Simulation summary

triclinic InSnRbF6 [#1] was studied in WC, where its theoretical energy band gap equals 3.8 eV.
Within DFT (r2SCAN), PdNiSn [P42/mmc] is found to have a theoretical energy band gap of 0.0 eV.